First-principles data

elementary step CCO* → C2* + O* on O-covered Mo(110) with 10.7 preadsorbed O atoms per nm², in-plane cell area 1.12 nm² by rev-vdW-DF2 (remark: this method missed its lab check on clean surfaces' barriers; the layer has a lower arrangement that the search missed; the barrier may be too high, as the path starts above the reactants' lowest state; the layer rearranges into a higher form than its reference, and a lower one may exist) -> intrinsic activation energy of the surface step, from the adsorbed reactant 2.16 eV, difference in gas-referenced transition-state energy between the covered and clean surfaces (covered − clean) 1.87 eV
the reaction SiHCH3* → CH3* + SiH* on Si-terminated TiSi(210) (axes b < c < a) by rev-vdW-DF2 (remark: this method missed its lab check) -> intrinsic activation energy of the surface step, from the adsorbed reactant 1.25 eV
O atom transfer from adsorbed MoOI2 to the Si-terminated Mo3Si(110) surface, leaving MoI2* by rev-vdW-DF2 (remark: this method missed its lab check; the saddle has no imaginary mode on a rigid slab) -> intrinsic activation energy of the surface step, from the adsorbed reactant 0.87 eV
SiH2Br* → SiHBr* + H* on the Si-terminated tetragonal WSi2(112) surface by optB88-vdW//rev-vdW-DF2 (remark: the same calculation in rev-vdW-DF2 missed its lab check; the surface itself rearranges) -> intrinsic activation energy of the surface step, from the adsorbed reactant 0.56 eV
the reaction Hf(N(CH3)2)(NH)* → Hf(N(CH3)2)N* + H* on Hf/N-terminated HfN(100) by optB88-vdW//rev-vdW-DF2 (remark: the same calculation in rev-vdW-DF2 missed its lab check; the program warned about an electronic state; the barrier may be too low, as DFT didn't follow the whole path) -> intrinsic activation energy of the surface step, from the adsorbed reactant 1.22 eV
the reaction SiH3OC(CH3)(CHC(CH3)(O))* → SiH2OC(CH3)(CHC(CH3)(O))* + H* on Ru/Si-terminated CsCl-type RuSi(110) by RPBE//rev-vdW-DF2 (remark: a lower, chelated state may have been missed; it probably has a faster way to split) -> intrinsic activation energy of the surface step, from the adsorbed reactant 0.29 eV
the reaction cyclo[CH2CH2CH2CH2CH]* → cyclo[CH2CH2CH2CHCH]* + H* on Rh(111) by rev-vdW-DF2 (remark: this method missed its lab check; the saddle is mainly another motion than the bond's breaking) -> intrinsic activation energy of the surface step, from the adsorbed reactant 0.24 eV
scission of surface-bound Ru(C2H4)Cl3 into surface-bound RuCl3 and C2H4 on Ru(0001) by optB88-vdW//rev-vdW-DF2 (remark: the same calculation in rev-vdW-DF2 missed its lab check; further bonds break past the saddle) -> intrinsic activation energy of the surface step, from the adsorbed reactant 0.55 eV
the reaction Cu(dmap)* → Cu(CH3N(CH3)CH2C(CH3)O)* + H* on Al-terminated θ-CuAl2(001), dmap: 1-dimethylamino-2-propoxide by rev-vdW-DF2 (remark: this method missed its lab check; the barrier may be too low, as DFT didn't follow the whole path) -> intrinsic activation energy of the surface step, from the adsorbed reactant 1.66 eV
cyclo[C(CH2CH3)(O)CHCHCHCH](ads) → CH3CH2C(O)CHCHCHCH(ads) on Co(0001) by rev-vdW-DF2 (remark: this method missed its lab check) -> intrinsic activation energy of the surface step, from the adsorbed reactant 0.40 eV
scission of surface-bound CH3C(CH2)(CH3)NH2 into surface-bound CH3C(CH2)CH3 and NH2 on Cu(111) by r2SCAN+rVV10//rev-vdW-DF2 (remark: the same calculation in rev-vdW-DF2 missed its lab check) -> intrinsic activation energy of the surface step, from the adsorbed reactant 1.20 eV
reaction cyclo[CH(SiI)CHCHCHCH]* → cyclo[CH(Si)CHCHCHCH]* + I* on Si-terminated hexagonal MoSi2(10-11) by r2SCAN+rVV10//rev-vdW-DF2 (remark: the same calculation in rev-vdW-DF2 missed its lab check) -> intrinsic activation energy of the surface step, from the adsorbed reactant 0.60 eV